First-principles data

| crystal | symmetry | case | method | result |
|---|---|---|---|---|
| VRh2O6 | P42/mnm | - | PBE+U | a-axis lattice constant 4.533 Å; cell parameter along the c axis 9.237 Å |
| orthorhombic WPBi | Pmn21 | - | PET-OMAD-S (machine-learned potential) | bulk modulus B 116 GPa |
| tetragonal Al2FeLa3O9 | P4/mmm | - | PET-OMat-S (machine-learned potential) | lowest zone-centre optic mode frequency (negative when imaginary) 71.74 cm⁻¹ |
| orthorhombic Si2GeSn | Pmm2 | (001)-plane biaxial strain: -0.8% | SevenNet-l3i5 (machine-learned potential) | strain energy 1.089 meV atom⁻¹; average in-plane stress (σxx + σyy)/2 (tensile > 0) -0.891 GPa |
| orthorhombic PdGd | Cmcm | uniaxial [010] strain of -1.5% | LAK | DOS within ~0.2 eV of EF 0.563 states/eV per atom; average Fermi velocity 4.969 10⁵ m/s; spin polarization ratio near the Fermi energy 3.23 %; largest local spin magnetic moment μ_spin 6.876 Bohr magnetons |
| tetragonal Pd2AgCo2Si5 | P4mm | - | PET-OMat-S (machine-learned potential) | formation energy -0.16 eV per atom |
| tetragonal NbBaSb2 | I4/mmm | - | PBEsol | mass per unit volume 6.803 g/cm^3; mean nearest-neighbour (NN) spacing 3.023 Å; a-axis lattice constant 4.217 Å; cell parameter along the c axis 26.01 Å; average distance from the Nb site to its 8 nearest neighbors 2.915 Å |
| monoclinic TaWGeSi3 | Cm | - | r2SCAN | average distance from the Ta site to its 10 nearest neighbors 2.694 Å |